DFT results

lanthanum calcium oxoborate (Cm)
functional: r2SCAN+U ΔSCF, scaled to measurement
estimated lowest Eu²⁺ 4f→5d absorption energy: 2.26 eV